Calculated properties

Within DFT-PBEsol, AuAg (P-6m2) (remark: doubtful: it includes the strain energy of another functional's geometry) is found to have a formation enthalpy of 0.0 eV atom⁻¹. In experiments on Ag0.5Au0.5 (alloy, Fm-3m), the formation enthalpy is -0.95 kcal/mol (solid solution). Within DFT-PBEsol, Li₂TaNbO₆ (Amm2, #38) is found to have a mean atomic volume of 14 Å^3/atom.